## CuAgS2C2O6F6 in R3
r2SCAN+D3(BJ) results
remark: doubtful: the cell and its end members may not have kept one structure
AgSCO₃F₃–CuSCO₃F₃ mixing energy (R3̄ endmembers as reference): 2.033 meV/atom